First-principles data

We ran r2SCAN+rVV10 on C6H16MgO8 (P21/c) and found that its electron density of states mass is 6.3 m_e, its effective density of conduction states at 300 K is 4e+20 per cm³, its distance to the next conduction band is 0.01 eV, its hole mass is 13 m_e, its hole density of states mass is 20 m_e and its effective density of valence states at 300 K is 2.3e+21 per cm³. We ran r2SCAN+rVV10 on GeIn4Se4 (No. 205) and found that its electron density of states mass is 0.12 m_e, its effective density of conduction states at 300 K is 1.1e+18 per cm³, its distance to the next conduction band is 0.89 eV, its hole mass is 1.2 m_e, its hole density of states mass is 2.5 m_e and its effective density of valence states at 300 K is 1e+20 per cm³. We ran r2SCAN+rVV10 on Ba2F2GeTe2 (No. 115) and found that its electron density of states mass is 0.40 m_e, its effective density of conduction states at 300 K is 6.4e+18 per cm³, its distance to the next conduction band is 1.73 eV, its hole mass is 0.78 m_e, its hole density of states mass is 2.6 m_e and its effective density of valence states at 300 K is 1.1e+20 per cm³. We ran r2SCAN+U on eskolaite (chromic oxide) and found that its electron density of states mass is 9.2 m_e, its effective density of conduction states at 300 K is 7e+20 per cm³, its distance to the next conduction band of its spin is 0.11 eV, its hole mass is 5.3 m_e, its hole density of states mass is 18 m_e and its effective density of valence states at 300 K is 1.9e+21 per cm³. When CuLa2S4 (No. 14) is calculated with DFT-r2SCAN, the electron density of states mass is 4.7 m_e, the effective density of conduction states at 300 K is 2.6e+20 per cm³, the distance to the next conduction band is 0.00 eV, the hole mass is 1.5 m_e, the hole density of states mass is 2.5 m_e and the effective density of valence states at 300 K is 1e+20 per cm³. When BaIrO5 (No. 2) is calculated with DFT-r2SCAN, the electron density of states mass is 3.2 m_e, the effective density of conduction states at 300 K is 1.4e+20 per cm³, the distance to the next conduction band of its spin is 0.03 eV, the hole mass is 1.6 m_e, the hole density of states mass is 4.1 m_e and the effective density of valence states at 300 K is 2.1e+20 per cm³. We ran r2SCAN+U on NiAlW2O8 (P1) and found that its electron density of states mass is 10 m_e, its effective density of conduction states at 300 K is 8.5e+20 per cm³, its distance to the next conduction band of its spin is 0.01 eV, its hole mass is 16 m_e, its hole density of states mass is 14 m_e and its effective density of valence states at 300 K is 1.3e+21 per cm³. We ran DFT-r2SCAN on Na3AlF6 (Immm) and found that its electron density of states mass is 0.59 m_e, its effective density of conduction states at 300 K is 1.1e+19 per cm³, its distance to the next conduction band is 4.28 eV, its hole mass is 4.8 m_e, its hole density of states mass is 12 m_e and its effective density of valence states at 300 K is 1.1e+21 per cm³. When O10Th4U (No. 166) is calculated with r2SCAN+U, the electron density of states mass is 7.4 m_e, the effective density of conduction states at 300 K is 5e+20 per cm³, the distance to the next conduction band of its spin is 0.45 eV, the distance to the conduction bottom of the other spin is 0.81 eV, the hole mass is 6.7 m_e and the hole density of states mass is 6.5 m_e. When F7HgRb4 (No. 12) is calculated with DFT-r2SCAN, the electron density of states mass is 16 m_e, the effective density of conduction states at 300 K is 1.7e+21 per cm³, the distance to the next conduction band of its spin is 3.72 eV, the hole mass is 2.8 m_e, the hole density of states mass is 8.7 m_e and the effective density of valence states at 300 K is 6.4e+20 per cm³. We ran DFT-r2SCAN on CeLiOTe (No. 129) and found that its electron density of states mass is 7.3 m_e, its effective density of conduction states at 300 K is 4.9e+20 per cm³, its distance to the next conduction band of its spin is 0.00 eV, its hole density of states mass is 33 m_e, its effective density of valence states at 300 K is 4.8e+21 per cm³ and its distance to the next valence band of its spin is 0.00 eV. We ran r2SCAN+rVV10 on Br6CdIn2Pb (No. 99) and found that its electron density of states mass is 1.0 m_e, its effective density of conduction states at 300 K is 2.6e+19 per cm³, its distance to the next conduction band is 1.00 eV, its hole mass is 0.95 m_e, its hole density of states mass is 1.0 m_e and its effective density of valence states at 300 K is 2.7e+19 per cm³. We ran r2SCAN+rVV10 on C10H8N2O5 (No. 46) and found that its electron density of states mass is 5.0 m_e, its effective density of conduction states at 300 K is 2.8e+20 per cm³, its distance to the next conduction band is 0.41 eV, its hole mass is 2.6 m_e, its hole density of states mass is 4.0 m_e and its effective density of valence states at 300 K is 2e+20 per cm³. We ran DFT-r2SCAN on K2NpF6 (Immm) and found that its electron density of states mass is 17 m_e, its effective density of conduction states at 300 K is 1.8e+21 per cm³, its distance to the next conduction band of its spin is 0.00 eV, its distance to the conduction bottom of the other spin is 0.85 eV, its hole mass is 34 m_e and its hole density of states mass is 15 m_e. When NaNiP2Rb (No. 63) is calculated with DFT-r2SCAN, the electron density of states mass is 3.8 m_e, the effective density of conduction states at 300 K is 1.9e+20 per cm³, the distance to the next conduction band is 0.00 eV, the hole mass is 0.99 m_e, the hole density of states mass is 2.5 m_e and the effective density of valence states at 300 K is 1e+20 per cm³. When Li3Pu2TiS6 (C2/m) is calculated with DFT-r2SCAN, the electron density of states mass is 0.86 m_e, the effective density of conduction states at 300 K is 2e+19 per cm³, the distance to the next conduction band of its spin is 0.17 eV, the distance to the conduction bottom of the other spin is 0.55 eV, the hole mass is 4.4 m_e and the hole density of states mass is 3.8 m_e. We ran DFT-r2SCAN on potassium ammonozincate (K2Zn(NH2)4) (No. 14) and found that its electron density of states mass is 0.44 m_e, its effective density of conduction states at 300 K is 7.4e+18 per cm³, its distance to the next conduction band is 0.93 eV, its hole mass is 13 m_e, its hole density of states mass is 13 m_e and its effective density of valence states at 300 K is 1.2e+21 per cm³. When sibirskite (BCaHO3) is calculated with DFT-r2SCAN, the electron density of states mass is 0.53 m_e, the effective density of conduction states at 300 K is 9.6e+18 per cm³, the distance to the next conduction band is 0.96 eV, the hole mass is 3.5 m_e, the hole density of states mass is 6.9 m_e and the effective density of valence states at 300 K is 4.5e+20 per cm³. When Cu2K2Te4Ti (No. 21) is calculated with r2SCAN+rVV10, the electron density of states mass is 0.91 m_e, the effective density of conduction states at 300 K is 2.2e+19 per cm³, the distance to the next conduction band is 0.33 eV, the hole mass is 0.66 m_e, the hole density of states mass is 0.69 m_e and the effective density of valence states at 300 K is 1.4e+19 per cm³. We ran r2SCAN+rVV10 on GaK2NaP2 (No. 72) and found that its electron density of states mass is 1.2 m_e, its effective density of conduction states at 300 K is 3.2e+19 per cm³, its distance to the next conduction band is 0.99 eV, its hole mass is 1.9 m_e, its hole density of states mass is 5.8 m_e and its effective density of valence states at 300 K is 3.5e+20 per cm³. When IrNa2O4Rb2 (No. 14) is calculated with DFT-r2SCAN, the electron density of states mass is 20 m_e, the effective density of conduction states at 300 K is 2.2e+21 per cm³, the distance to the next conduction band of its spin is 0.00 eV, the hole density of states mass is 19 m_e, the effective density of valence states at 300 K is 2e+21 per cm³ and the distance to the next valence band of its spin is 0.00 eV. When dipotassium pentafluoroaluminate (K2AlF5) (No. 123) is calculated with DFT-r2SCAN, the electron density of states mass is 0.65 m_e, the effective density of conduction states at 300 K is 1.3e+19 per cm³, the distance to the next conduction band is 2.76 eV, the hole mass is 8.2 m_e, the hole density of states mass is 9.6 m_e and the effective density of valence states at 300 K is 7.5e+20 per cm³. When CrP3Sr3 (No. 64) is calculated with r2SCAN+rVV10, the electron density of states mass is 3.0 m_e, the effective density of conduction states at 300 K is 1.3e+20 per cm³, the distance to the next conduction band of its spin is 0.00 eV, the distance to the conduction bottom of the other spin is 0.58 eV, the hole mass is 2.4 m_e and the hole density of states mass is 2.0 m_e. We ran r2SCAN+rVV10 on K5PaSe5 (No. 12) and found that its electron density of states mass is 26 m_e, its effective density of conduction states at 300 K is 3.4e+21 per cm³, its distance to the next conduction band is 0.04 eV, its hole mass is 5.3 m_e, its hole density of states mass is 10 m_e and its effective density of valence states at 300 K is 8.4e+20 per cm³. When K2O4Zn3 (No. 15) is calculated with DFT-r2SCAN, the electron density of states mass is 0.33 m_e, the effective density of conduction states at 300 K is 4.7e+18 per cm³, the distance to the next conduction band is 3.02 eV, the hole mass is 2.7 m_e, the hole density of states mass is 4.3 m_e and the effective density of valence states at 300 K is 2.2e+20 per cm³. When C12H5Cl5 (No. 2) is calculated with r2SCAN+rVV10, the electron density of states mass is 3.6 m_e, the effective density of conduction states at 300 K is 1.7e+20 per cm³, the distance to the next conduction band is 0.11 eV, the hole mass is 5.1 m_e, the hole density of states mass is 6.3 m_e and the effective density of valence states at 300 K is 4e+20 per cm³. When CdCs2HfS4 (No. 70) is calculated with r2SCAN+rVV10, the electron density of states mass is 0.43 m_e, the effective density of conduction states at 300 K is 7e+18 per cm³, the distance to the next conduction band is 0.43 eV, the hole mass is 3.5 m_e, the hole density of states mass is 11 m_e and the effective density of valence states at 300 K is 9.6e+20 per cm³. When Na2ZnSnO4 (P2/m) is calculated with DFT-r2SCAN, the electron density of states mass is 0.33 m_e, the effective density of conduction states at 300 K is 4.7e+18 per cm³, the distance to the next conduction band is 3.58 eV, the hole mass is 2.3 m_e, the hole density of states mass is 7.0 m_e and the effective density of valence states at 300 K is 4.6e+20 per cm³. When B4O12SrTi3 (No. 5) is calculated with r2SCAN+U, the electron density of states mass is 30 m_e, the effective density of conduction states at 300 K is 4.1e+21 per cm³, the distance to the next conduction band of its spin is 0.00 eV, the hole mass is 35 m_e, the hole density of states mass is 19 m_e and the effective density of valence states at 300 K is 2.1e+21 per cm³. We ran r2SCAN+rVV10 on C8H3F2NO (P212121) and found that its electron density of states mass is 9.3 m_e, its effective density of conduction states at 300 K is 7.1e+20 per cm³, its distance to the next conduction band is 0.00 eV, its hole mass is 10 m_e, its hole density of states mass is 7.0 m_e and its effective density of valence states at 300 K is 4.7e+20 per cm³. We ran r2SCAN+rVV10 on BaMn2Se3 (Cmcm) and found that its electron density of states mass is 0.81 m_e, its effective density of conduction states at 300 K is 1.8e+19 per cm³, its distance to the next conduction band of its spin is 0.31 eV, its hole mass is 0.92 m_e, its hole density of states mass is 4.0 m_e and its effective density of valence states at 300 K is 2e+20 per cm³. When Br4K2Sn (No. 18) is calculated with r2SCAN+rVV10, the electron density of states mass is 1.6 m_e, the effective density of conduction states at 300 K is 5.2e+19 per cm³, the distance to the next conduction band is 0.00 eV, the hole mass is 1.3 m_e, the hole density of states mass is 1.5 m_e and the effective density of valence states at 300 K is 4.8e+19 per cm³.